DFT results

| Compound | System | Functional | Remark | Result |
|---|---|---|---|---|
| glassy GeSe | reaction Ge-Se + HCl → Ge-Cl + H-Se of one molecule with one Ge-Se bond, at a typical bond of length 2.4 Å, where the Ge under attack has 2 Se and 2 Ge neighbors and the departing Se has 2 Ge, at 96° to the bond | r2SCAN+rVV10 | a learned potential made the glass | ΔZPE of the pre-reaction complex (vs. free molecule + bare glass) 0.02 eV |
| H-containing amorphous SiOCN (11 at.% H, simulated as Si40O40N18C10H14) | reaction Si-O + HBr → Si-Br + H-O of one molecule with one Si-O bond, for a single site chosen for its low-energy product, bond length 1.67 Å, the Si under attack bound to 3 O and 1 C and the departing O to 2 Si at 153° to that bond | r2SCAN+rVV10 | the glass is a bond-switching model | ΔZPE of the pre-reaction complex (vs. free molecule + bare glass) 0.04 eV; ΔZPE of reaction (vs. free molecule + bare glass) 0.15 eV |
| organosilicate glass (SiCOH) with one methyl group to three Si (modelled as Si30C10O55H30) | reaction Si-O + HBr → Si-Br + H-O of one molecule with one Si-O bond, at one 1.63 Å bond picked as typical, with the attacked Si bonded to 3 O and 1 C, and the leaving O to 2 Si at an angle of 144° to the bond | r2SCAN+rVV10 | the glass is a bond-switching model | ΔZPE of the pre-reaction complex (vs. free molecule + bare glass) 0.05 eV |
| glassy HfSiO4 | reaction Si-O + HCl → Si-Cl + H-O of one molecule with one Si-O bond, single typical site: bond length 1.62 Å, Si under attack with 4 O neighbors, departing O with 2 Si neighbors and a bond angle of 138° | r2SCAN+rVV10 | a learned potential made the glass; other bonds change too | ΔZPE of the pre-reaction complex (vs. free molecule + bare glass) 0.08 eV |
| glassy ZnSnO3 | reaction Sn-O + NH3 → Sn-NH2 + H-O of one molecule with one Sn-O bond, reaction at one typical 2.03 Å bond, where the attacked Sn has 6 O ligands and the departing O binds 1 Zn and 2 Sn at 106° and 128° to that bond | r2SCAN+rVV10 | a learned potential made the glass; other bonds change too; the energy may include a settling of the glass | ΔZPE of the pre-reaction complex (vs. free molecule + bare glass) 0.19 eV; ΔZPE of reaction (vs. free molecule + bare glass) 0.16 eV |
| B- and P-doped silica glass with B:P:Si = 3:2:14 (simulated as Si28B6P4O75) | reaction B-O + H2S → B-SH + H-O of one molecule with one B-O bond, for one 1.38 Å bond taken as typical, with O (linking 1 B and 1 P at 142°) displaced from the attacked B (3-fold coordinated by O) | r2SCAN+rVV10 | the glass is a bond-switching model | ΔZPE of the pre-reaction complex (vs. free molecule + bare glass) 0.08 eV; zero-point correction to E_TS, with the free gas and the empty glass as reference 0.01 eV; ΔZPE of reaction (vs. free molecule + bare glass) 0.16 eV |
| densified a-SiO2 | reaction Si-O + HCl → Si-Cl + H-O of one molecule with one Si-O bond, for one 1.64 Å Si–O bond chosen for its low-energy transition state, attacked Si coordinated by 4 O, leaving O by 2 Si, Si–O–Si angle 133° | r2SCAN+rVV10 | the glass is a bond-switching model | ΔZPE of the pre-reaction complex (vs. free molecule + bare glass) 0.06 eV; ΔZPE of reaction (vs. free molecule + bare glass) 0.15 eV |
| glassy WO3 | reaction W-O + H2S → W-SH + H-O of one molecule with one W-O bond, at one 1.7 Å bond picked for a low transition state, with the attacked W bonded to 4 O, and the leaving O to 1 W | r2SCAN+rVV10 | a learned potential made the glass; other bonds change too; its cells are open ones, with large voids | ΔZPE of the pre-reaction complex (vs. free molecule + bare glass) 0.10 eV |
| PSG with a cation fraction P/(P + Si) of 1/9 (model Si32P4O74) | reaction P=O + HCl → P(Cl)-OH of one molecule with one P=O bond, at a 1.45 Å bond chosen as representative, where the P under attack has four O neighbors at 1.45, 1.57, 1.58 and 1.58 Å and the O of the double bond is bonded to 1 P | r2SCAN+rVV10 | the glass is a bond-switching model | ΔZPE of the pre-reaction complex (vs. free molecule + bare glass) 0.06 eV; zero-point correction to E_TS, with the free gas and the empty glass as reference 0.14 eV; ΔZPE of reaction (vs. free molecule + bare glass) 0.16 eV |